germanium (space group Fd-3m) substitutionally doped with arsenic to 3.4×10²⁰ atoms/cm³ (0.781 atomic percent) (periodic neutral impurities, r2SCAN lattice of the undoped host, spin-orbit coupling neglected, conduction band minimum taken at the L point) was studied in r2SCAN (remark: the same calculation in HSE06 missed its lab check; the sampled k-points may miss some valleys), where its optical (conductivity) effective mass of electrons equals 0.142 mₑ and its ωp (unscreened) equals 1.82 eV.